amorphous GaZnO_x (Ga/Zn = 5/1), O atom (bonded to 1 Ga and 2 Zn; 3.92 Å from the defect) at an O vacancy (charge +2; the missing O was bonded to 2 Ga and 1 Zn; nearest metals Ga at 2.0 Å, Ga at 2.1 Å, Zn at 2.5 Å, Ga at 3.6 Å and Zn at 3.7 Å) by HSE06 on r²SCAN geometries (remark: such values missed their lab check; a learned potential made the glass) -> quadrupole coupling C_Q of ¹⁷O 4.82 MHz
a-InGaZnO (In:Ga:Zn = 1:3:2), O atom (bonded to 3 Ga; 2.75 Å from the defect) at interstitial H (charge -1; as H on metal; nearest metals In at 1.9 Å, Ga at 1.9 Å, Zn at 2.0 Å, Ga at 3.1 Å and Ga at 3.3 Å) by HSE06 on r²SCAN geometries (remark: such values missed their lab check; a learned potential made the glass; usually not the lowest form at this charge) -> quadrupole coupling C_Q of ¹⁷O 6.05 MHz
amorphous In2O3, O atom (bonded to 3 In; 2.85 Å from the defect) at interstitial H (charge -1; as a hydroxyl; nearest metals In at 2.5 Å, In at 2.6 Å, In at 2.6 Å, In at 2.7 Å and In at 3.0 Å) by r2SCAN (remark: such values missed their lab check; a learned potential made the glass; it may ionize in a larger cell; metals trap two of the electrons, and in HSE06 such forms are almost never as stable as charge +1; includes a lasting rearrangement of the glass; the sign means little, as η is near 1) -> quadrupole coupling C_Q of ¹⁷O 3.95 MHz, field-gradient asymmetry η 0.97
a-InGaZnO (In:Ga:Zn = 3:1:1), O atom (bonded to 2 In, 1 Ga and 1 Zn; 3.06 Å from the defect) at interstitial H (charge -1; as a hydroxyl; nearest metals Zn at 2.3 Å, In at 2.5 Å, Zn at 2.5 Å, In at 2.7 Å and In at 3.0 Å) by LAK on r²SCAN geometries (remark: such values missed their lab check; a learned potential made the glass; metals trap two of the electrons, and in HSE06 such forms are almost never as stable as charge +1) -> quadrupole coupling C_Q of ¹⁷O 2.46 MHz
a-InGaZnO (In:Ga:Zn = 2:1:3), O atom (bonded to 2 In, 1 Ga and 1 Zn at 1.87 to 2.21 Å), defect-free, quenched sample 3 by r²SCAN with semicore states (remark: such values missed their lab check; a learned potential made the glass; the sign means little, as η is near 1) -> quadrupole coupling C_Q of ¹⁷O 1.71 MHz
amorphous InGaO_x (In/Ga = 1/5), O atom (bonded to 3 Ga; to 1 In and 2 Ga without the defect; 2.49 Å from the defect) at an O vacancy with two H 3.9 and 4.1 Å away (charge 0; as two H on metals; the missing O was bonded to 3 Ga; the metals nearest to the vacant site are Ga at 2.1 Å, Ga at 2.1 Å, Ga at 2.8 Å, Ga at 2.9 Å and Ga at 2.9 Å) by LAK on r²SCAN geometries (remark: such values missed their lab check; a learned potential made the glass; includes a lasting rearrangement of the glass) -> quadrupole coupling C_Q of ¹⁷O 5.89 MHz
a-InGaZnO (In:Ga:Zn = 2:1:2), O atom (bonded to 1 In and 2 Zn at 1.91 to 2.07 Å), defect-free, quenched sample 7 by r²SCAN with semicore states (remark: such values missed their lab check; a learned potential made the glass) -> quadrupole coupling C_Q of ¹⁷O 4.96 MHz
amorphous InGaO_x (In/Ga = 1/2), O atom (bonded to 1 In and 3 Ga; 3.43 Å from the defect) at an O vacancy (charge +2; the missing O was bonded to 2 In and 1 Ga; nearest metals Ga at 2.1 Å, In at 2.2 Å, In at 2.4 Å, Ga at 2.9 Å and Ga at 3.4 Å) by LAK on r²SCAN geometries (remark: such values missed their lab check; a learned potential made the glass; the sign means little, as η is near 1) -> quadrupole coupling C_Q of ¹⁷O 2.19 MHz
amorphous GaZnO_x (Ga/Zn = 2/1), O atom (of a hydroxyl; neighbours Ga at 1.85 Å (which has 4 O), Ga at 2.09 Å (5 O); H at 0.987 Å; 0.99 Å from the defect) at interstitial H (charge +1; as a hydroxyl; nearest metals Ga at 2.3 Å, Ga at 2.4 Å, Ga at 2.6 Å, Zn at 2.6 Å and Zn at 3.0 Å) by LAK on r²SCAN geometries (remark: such values missed their lab check; a learned potential made the glass) -> quadrupole coupling C_Q of ¹⁷O 6.04 MHz, field-gradient asymmetry η 0.42
a-InGaZnO (In:Ga:Zn = 5:1:3), O atom (bonded to 3 In and 1 Ga at 1.88 to 2.49 Å), defect-free, quenched sample 5 by LAK on r²SCAN geometries (remark: such values missed their lab check; a learned potential made the glass) -> quadrupole coupling C_Q of ¹⁷O 2.39 MHz
a-InGaZnO (In:Ga:Zn = 10:1:1), O atom (bonded to 3 In and 1 Zn; 2.63 Å from the defect) at an O vacancy holding one H (charge -1; as H on metal; the missing O was bonded to 4 In; nearest metals In at 1.7 Å, In at 1.9 Å, In at 2.6 Å, In at 2.6 Å and In at 4.0 Å) by LAK on r²SCAN geometries (remark: such values missed their lab check; a learned potential made the glass; it may ionize in a larger cell; metals trap two of the electrons, and in HSE06 such forms are almost never as stable as charge +1) -> quadrupole coupling C_Q of ¹⁷O -3.48 MHz
a-InGaZnO (In:Ga:Zn = 3:1:2), O atom (bonded to 1 In, 1 Ga and 1 Zn; 3.49 Å from the defect) at an O vacancy (charge +2; the missing O was bonded to 1 In, 2 Ga and 1 Zn; nearest metals Zn at 2.2 Å, Ga at 2.3 Å, Ga at 2.4 Å, In at 2.5 Å and Zn at 3.4 Å) by r2SCAN (remark: such values missed their lab check; a learned potential made the glass) -> quadrupole coupling C_Q of ¹⁷O 5.11 MHz, field-gradient asymmetry η 0.30
am-InGaZnO₄, O atom (bonded to 1 In, 2 Ga and 1 Zn; 2.48 Å from the defect) at an O vacancy holding one H (charge -1; as H on metal; the missing O was bonded to 1 In, 1 Ga and 1 Zn; nearest metals Ga at 1.7 Å, Zn at 1.7 Å, In at 2.4 Å, Ga at 2.6 Å and In at 2.9 Å) by HSE06 on r²SCAN geometries (remark: such values missed their lab check; a learned potential made the glass; it may ionize in a larger cell; metals trap two of the electrons, and in HSE06 such forms are almost never as stable as charge +1) -> quadrupole coupling C_Q of ¹⁷O -2.26 MHz
a-InGaZnO (In:Ga:Zn = 1:2:1), O atom (bonded to 2 Ga and 1 Zn; 2.73 Å from the defect) at an O vacancy holding one H (charge +1; as H on metal; the missing O was bonded to 2 Ga and 1 Zn; nearest metals Ga at 1.7 Å, Zn at 2.2 Å, Ga at 2.9 Å, Ga at 3.0 Å and Zn at 3.3 Å) by HSE06 on r²SCAN geometries (remark: such values missed their lab check; a learned potential made the glass; includes a lasting rearrangement of the glass) -> quadrupole coupling C_Q of ¹⁷O -5.28 MHz
amorphous GaZnO_x (Ga/Zn = 1/1), O atom (bonded to 2 Ga and 1 Zn; 3.72 Å from the defect) at an O vacancy with one H 2.8 Å away (charge -1; as H on metal; the missing O was bonded to 2 Ga and 1 Zn; the metals nearest to the vacant site are Ga at 1.5 Å, Zn at 1.9 Å, Ga at 2.1 Å, Zn at 3.3 Å and Ga at 3.4 Å) by r2SCAN (remark: such values missed their lab check; a learned potential made the glass; metals trap two of the electrons) -> quadrupole coupling C_Q of ¹⁷O 3.78 MHz, field-gradient asymmetry η 0.85
a-InGaZnO (In:Ga:Zn = 1:3:6), O atom (bonded to 1 In and 3 Zn at 1.92 to 2.21 Å), defect-free, quenched sample 5 by LAK on r²SCAN geometries (remark: such values missed their lab check; a learned potential made the glass) -> quadrupole coupling C_Q of ¹⁷O 1.80 MHz
amorphous InGaO_x (In/Ga = 3/1), O atom (bonded to 3 In and 1 Ga; 3.56 Å from the defect) at an O vacancy (charge 0; the missing O was bonded to 3 In and 1 Ga; nearest metals Ga at 1.6 Å, In at 2.0 Å, In at 2.3 Å, In at 2.7 Å and Ga at 3.4 Å) by r2SCAN (remark: such values missed their lab check; a learned potential made the glass; it may ionize in a larger cell) -> quadrupole coupling C_Q of ¹⁷O 2.57 MHz, field-gradient asymmetry η 0.28
am-Ga₂O₃, O atom (bonded to 3 Ga at 1.82 to 1.94 Å), defect-free, quenched sample 7 by LAK on r²SCAN geometries (remark: such values missed their lab check; a learned potential made the glass) -> quadrupole coupling C_Q of ¹⁷O 4.84 MHz
amorphous In-Ga oxide (In:Ga = 1:1), O atom (bonded to 1 In and 2 Ga; 3.75 Å from the defect) at an O vacancy (charge +2; the missing O was bonded to 3 In; nearest metals In at 2.7 Å, In at 2.7 Å, Ga at 2.8 Å, In at 2.9 Å and In at 3.2 Å) by r2SCAN (remark: such values missed their lab check; a learned potential made the glass) -> quadrupole coupling C_Q of ¹⁷O 6.07 MHz, field-gradient asymmetry η 0.12
amorphous InZnO_x (In/Zn = 1/1), O atom (bonded to 3 In; 2.53 Å from the defect) at an O vacancy (charge +2; the missing O was bonded to 2 In and 2 Zn; nearest metals Zn at 2.1 Å, Zn at 2.2 Å, In at 2.3 Å, In at 2.8 Å and In at 3.3 Å) by HSE06 on r²SCAN geometries (remark: such values missed their lab check; a learned potential made the glass) -> quadrupole coupling C_Q of ¹⁷O 4.33 MHz
a-InGaZnO (In:Ga:Zn = 3:2:1), O atom (bonded to 2 In and 1 Ga at 1.86 to 2.18 Å), defect-free, quenched sample 5 by LAK on r²SCAN geometries (remark: such values missed their lab check; a learned potential made the glass) -> quadrupole coupling C_Q of ¹⁷O 2.61 MHz
amorphous InGaO_x (In/Ga = 2/1), O atom (bonded to 2 In and 1 Ga; 3.16 Å from the defect) at interstitial H (charge -1; as a hydroxyl; nearest metals Ga at 2.4 Å, In at 2.7 Å, In at 2.8 Å, Ga at 2.8 Å and In at 3.0 Å) by HSE06 on r²SCAN geometries (remark: such values missed their lab check; a learned potential made the glass; it may ionize in a larger cell; metals trap two of the electrons, and in HSE06 such forms are almost never as stable as charge +1) -> quadrupole coupling C_Q of ¹⁷O 3.62 MHz
a-InGaZnO (In:Ga:Zn = 1:1:4), O atom (bonded to 4 Zn; 3.40 Å from the defect) at interstitial H (charge -1; as a hydroxyl; nearest metals Zn at 2.3 Å, Zn at 2.7 Å, Zn at 2.7 Å, Ga at 2.8 Å and In at 2.8 Å) by r2SCAN (remark: such values missed their lab check; a learned potential made the glass; metals trap two of the electrons, and in HSE06 such forms are almost never as stable as charge +1; includes a lasting rearrangement of the glass) -> quadrupole coupling C_Q of ¹⁷O 1.99 MHz, field-gradient asymmetry η 0.51
amorphous In-Ga-Zn oxide (In:Ga:Zn = 2:3:1), O atom (bonded to 1 In, 1 Ga and 1 Zn at 1.82 to 2.13 Å), defect-free, quenched sample 5 by r²SCAN with semicore states (remark: such values missed their lab check; a learned potential made the glass) -> quadrupole coupling C_Q of ¹⁷O -4.17 MHz
a-InGaZnO (In:Ga:Zn = 4:1:1), O atom (bonded to 3 In and 1 Zn; 3.91 Å from the defect) at an O vacancy with one H 2.5 Å away (charge -1; as H on metal; the missing O was bonded to 4 In; the metals nearest to the vacant site are In at 1.9 Å, In at 2.0 Å, In at 2.0 Å, In at 2.4 Å and In at 3.7 Å) by r2SCAN (remark: such values missed their lab check; a learned potential made the glass; the structure isn't a minimum in HSE06; it may ionize in a larger cell; metals trap two of the electrons, and in HSE06 such forms are almost never as stable as charge +1; includes a lasting rearrangement of the glass) -> quadrupole coupling C_Q of ¹⁷O 2.39 MHz, field-gradient asymmetry η 0.59
amorphous In-Zn oxide (In:Zn = 5:1), O atom (neighbours Zn at 1.99 Å (which has 4 O), In at 2.11 Å (6 O), In at 2.12 Å (5 O); 3.23 Å from the defect) at an O vacancy (charge 0; the missing O was bonded to 3 In and 1 Zn; nearest metals In at 2.0 Å, In at 2.2 Å, In at 2.5 Å, Zn at 3.3 Å and In at 3.5 Å) by HSE06 on r²SCAN geometries (remark: such values missed their lab check; a learned potential made the glass; it may ionize in a larger cell) -> quadrupole coupling C_Q of ¹⁷O 4.96 MHz, field-gradient asymmetry η 0.56
amorphous GaZnO_x (Ga/Zn = 1/5), O atom (bonded to 1 Ga and 2 Zn; 3.77 Å from the defect) at an O vacancy holding one H (charge -1; as H on metal; the missing O was bonded to 1 Ga and 3 Zn; nearest metals Ga at 1.6 Å, Zn at 1.8 Å, Zn at 2.1 Å, Zn at 2.7 Å and Ga at 3.2 Å) by LAK on r²SCAN geometries (remark: such values missed their lab check; a learned potential made the glass; metals trap two of the electrons, and in HSE06 such forms are almost never as stable as charge +1) -> quadrupole coupling C_Q of ¹⁷O 4.47 MHz
amorphous InZnO_x (In/Zn = 1/2), O atom (bonded to 1 In and 3 Zn; 3.16 Å from the defect) at an O vacancy holding one H (charge -1; as H on metal; the missing O was bonded to 4 Zn; nearest metals Zn at 1.6 Å, Zn at 1.6 Å, Zn at 1.8 Å, Zn at 2.1 Å and Zn at 3.3 Å) by r2SCAN (remark: such values missed their lab check; a learned potential made the glass; it may ionize in a larger cell; metals trap two of the electrons, and in HSE06 such forms are almost never as stable as charge +1) -> quadrupole coupling C_Q of ¹⁷O -1.64 MHz, field-gradient asymmetry η 0.80
a-InGaZnO (In:Ga:Zn = 1:1:2), O atom (bonded to 1 In, 1 Ga and 1 Zn; to 1 In, 1 Ga and 2 Zn without the defect; 1.48 Å from the defect) at interstitial H (charge -1; as a hydroxyl; nearest metals Ga at 2.3 Å, Ga at 2.4 Å, In at 2.8 Å, In at 2.8 Å and Zn at 2.9 Å) by LAK on r²SCAN geometries (remark: such values missed their lab check; a learned potential made the glass; it may ionize in a larger cell; metals trap two of the electrons, and in HSE06 such forms are almost never as stable as charge +1; includes a lasting rearrangement of the glass) -> quadrupole coupling C_Q of ¹⁷O -3.55 MHz
amorphous In-Ga-Zn oxide (In:Ga:Zn = 4:2:3), O atom (bonded to 1 In and 3 Zn; 2.94 Å from the defect) at an O vacancy (charge 0; the missing O was bonded to 1 In, 1 Ga and 2 Zn; nearest metals Ga at 1.5 Å, Zn at 1.7 Å, Zn at 2.1 Å, In at 2.4 Å and Zn at 3.4 Å) by LAK on r²SCAN geometries (remark: such values missed their lab check; a learned potential made the glass) -> quadrupole coupling C_Q of ¹⁷O 2.04 MHz